We ran r²SCAN+rVV10 on PtSrSb (P-6m2, no. 187) and found that its ω_max is 201 cm-1, its phonon band centre is 106 cm-1, its Debye temperature from the mean phonon frequency is 203 K, its largest phonon band gap is 40 cm-1, its ZPVE is 19.7 meV per atom and its constant-volume specific heat capacity at 298 K is 0.180 kJ/(kg K).
We ran r²SCAN+U on URb₃F₇ (Cm, no. 8) and found that its ω_max is 489 cm-1, its frequency of the uppermost LO branch as q → 0 is 489 cm-1, its phonon band centre is 183 cm-1, its Debye temperature from the mean phonon frequency is 351 K, its largest phonon band gap is 51 cm-1 and its ZPVE is 34.0 meV per atom.
When tetragonal Pb₂CsCl₅ is calculated with r²SCAN+rVV10, the ω_max is 227 cm-1, the frequency of the uppermost LO branch as q → 0 is 221 cm-1, the phonon band centre is 110 cm-1, the Debye temperature from the mean phonon frequency is 210 K, the largest phonon band gap is 0 cm-1 and the ZPVE is 20.4 meV per atom.
We ran r2SCAN on Cu₃Mn (Pm-3m, no. 221) and found that its ω_max is 260 cm-1, its phonon band centre is 165 cm-1, its Debye temperature from the mean phonon frequency is 317 K, its largest phonon band gap is 0 cm-1, its ZPVE is 30.7 meV per atom and its constant-volume specific heat capacity at 298 K is 0.384 kJ/(kg K).
We ran r2SCAN on Pr₃WO₉B (P6₃, no. 173) and found that its ω_max is 1342 cm-1, its frequency of the uppermost LO branch as q → 0 is 1342 cm-1, its phonon band centre is 399 cm-1, its Debye temperature from the mean phonon frequency is 765 K, its largest phonon band gap is 317 cm-1 and its ZPVE is 74.2 meV per atom.
When Zn(IO3)(OH) (Cc) is calculated with r²SCAN+rVV10, the ω_max is 3677 cm-1 and the frequency of the uppermost LO branch as q → 0 is 3677 cm-1.
We ran r2SCAN on Na2Ca3B5O8(SO4)2(OH)2Cl (C2/c) and found that its ω_max is 3640 cm-1, its phonon band centre is 604 cm-1, its Debye temperature from the mean phonon frequency is 1159 K, its largest phonon band gap is 2158 cm-1, its ZPVE is 112.4 meV per atom and its constant-volume specific heat capacity at 298 K is 0.810 kJ/(kg K).
We ran r²SCAN+rVV10 on AcHICl (R3m, no. 160) and found that its ω_max is 1077 cm-1, its frequency of the uppermost LO branch as q → 0 is 1077 cm-1, its phonon band centre is 309 cm-1, its Debye temperature from the mean phonon frequency is 592 K, its largest phonon band gap is 484 cm-1 and its ZPVE is 57.4 meV per atom.